First-principles data

With r2SCAN meta-GGA, we obtain for Ga4Pd6La (#187) an atomic volume of 17 Å³ per atom.

Calculations on Co6Ir2Ga7Al2 (P-3m1) with DFT (PBEsol) yield an atomic volume of 13 Å³ per atom.

Calculations on Mg2Pt2SbTe (P-4m2) with r2SCAN meta-GGA yield an atomic volume of 21 Å³ per atom.

Calculations on MoTa7PdLa7O32 (#1) with r2SCAN meta-GGA yield an atomic volume of 14 Å³ per atom.